Simulation summary

crystal, space group, method, Hill shear modulus [GPa], polycrystalline Young's modulus (Hill) [GPa], stiffness matrix element C11 [GPa], stiffness matrix element C12 [GPa], stiffness matrix element C13 [GPa], stiffness matrix element C33 [GPa]
ZrSn3S7Se, R3m, PET-OMat-S (machine-learned potential), 20.73, 51.81, 66.49, 19.87, 16.07, 73.11